Calculated properties

With rev-vdW-DF2, we obtain for a 5-atom Cu cluster on α-cristobalite SiO2(101) with 2.4 OSiMe3 and 2.4 OH per nm² (lowest form found, unreacted with the surface) (remark: the same calculation in r2SCAN+rVV10 missed its lab check; may include a change of the surface itself; an atom lies within the surface; rests on an intact structure that is metastable against reacting with the surface; a cluster changed between flat and heaped in this method; the flat form isn't level) an energy required to break up into separate 3- and 2-atom clusters on the surface of 1.37 eV.

With rev-vdW-DF2, we obtain for the Ni_5 cluster on the clean wurtzite ZnO(10-10) surface (putative global minimum, unreacted with the surface) (remark: the same calculation in r2SCAN+rVV10 missed its lab check; rests on an intact structure that is metastable against reacting with the surface) an energy required to break up into separate 3- and 2-atom clusters on the surface of 1.23 eV.